{"compound": "diamond cubic Si", "space_group": "Fd-3m", "system": "Bi on Si's site next to Se on Si's site, charge 0, spin 1/2, about C3v symmetry", "method": "HSE06", "remark": "probably depends on the cell's size", "net spin on all the Bi atoms [electrons]": 0.01, "net spin on all the Se atoms [electrons]": 0.03, "net spin on all the Si atoms [electrons]": 0.96}